Simulation summary

Crystal & Symmetry & Theory & Result \\
\hline
La3Ag4Ga2 & C2/m, monoclinic & r2SCAN meta-GGA & worst-axis ρ0λ 21.3 ×10⁻¹⁶ Ω m² \\
Zr2NiGe2 & C2/m, monoclinic & r2SCAN meta-GGA & L* value 75; redness (a*) 2; b* value 4; CIELAB chroma C* 4 \\
Na2HfTe3O12 & R-3m, rhombohedral & r2SCAN meta-GGA & E_above_hull 29 meV per atom; energy of cohesion 4.41 eV per atom; density ρ 4.87 g/cc; ΔHf (incl. SOC) -1.653 eV per atom \\
CoNbTe2 & P2_1/c, monoclinic & r2SCAN+rVV10 & tellurium 5p occupation number per atom 4.2; occupied Te 5p band center relative to the Fermi level -3.66 eV \\
Mn2BrCl4 & Fdd2 & r2SCAN+U+rVV10 & worst-axis ρ0λ 469 ×10⁻¹⁶ Ω m² \\
Sc4CoSb & C2/c, monoclinic & r2SCAN meta-GGA & net magnetization 0.027 T; spin polarization P at the Fermi energy -35 % \\
CrTiO4(SO4) & P1 & r2SCAN meta-GGA & average QTAIM charge of Cr 2.23 e; average QTAIM charge of Ti 2.43 e; average QTAIM charge of S 4.10 e; average QTAIM charge of O -1.09 e \\
FeIr6Ga & P4/mmm, tetragonal & r2SCAN + spin-orbit coupling & magnetic anisotropy constant K -12.6 MJ/m³; magnetocrystalline energy -8.8 meV per magnetic atom; net spin magnetization 0.36 T \\